Calculated properties

| Crystal | Space group | System | Functional | Remark | Result |
|---|---|---|---|---|---|
| Ga2SeS | P2/m | 2D sheet, 2 layers thick | r2SCAN+D3(BJ) | - | energy of cleavage 0.3 J/m^2 |
| NbWMoCo5 | Amm2 | - | HSE06 hybrid DFT | - | density of electronic states g(E) within roughly 0.4 eV on either side of the Fermi level 0.409 states/eV per atom; spin polarization P close to the Fermi level -0.12 %; maximum spin magnetic moment on a single atom 1.750 μ_B |
| Ir5VNb2 | Amm2 | - | DFT-LDA | doubtful: it includes the strain energy of another functional's geometry | excess enthalpy over a mechanical mixture of Amm2 V3Ir5 and Amm2 Nb3Ir5 -18.26 meV/atom |
| SrPb2O2Cl2 | C2/m | neutral O vacancy, 28-atom cell, from the pure elements | MACE-MPA-0 (machine-learned potential) | doubtful: it includes the strain energy of another functional's geometry | formation energy E_f 4.1 eV |
| NpSeO5 | P21/m | 2D sheet, 1L | HSE06+D3(BJ) | - | net spin moment 0.1 Bohr magnetons per atom |
| Cd2SeTe | Cm | (010) face, 4.5 Å thick | PET-MAD-S 1.6+D3(BJ) (machine-learned potential) | - | specific surface energy 0.3 J/m^2 |
| GaCu2Hf2 | P4/mbm | - | HSE06 hybrid DFT | - | density of electronic states g(E) within roughly 0.4 eV on either side of the Fermi level 0.436 states/eV per atom |
| In4Ag4Se3S5 | P1 | - | HSE06 hybrid DFT | - | formation enthalpy -0.5 eV per atom |
| GaPdSc | P-6m2 | - | r2SCAN meta-GGA | - | density of electronic states g(E) within roughly 0.4 eV on either side of the Fermi level 0.575 states/eV per atom |
| AlAgMg2Se4 | I-42m | (100) face, 5.9 Å thick | DFT (PBEsol) | - | conduction band minimum below the vacuum level 4.4 eV |
| Na3TaS4 | I-42m | (100) surface, 12.3 Å film | HSE06 hybrid DFT | - | conduction band minimum below the vacuum level 3.0 eV |
| Ga2Al5Sb7 | R3m | neutral Sb vacancy (site 7 of 7), 42-atom cell, from the pure elements | PET-MAD-S 1.6+D3(BJ) (machine-learned potential) | - | formation energy E_f 3.8 eV |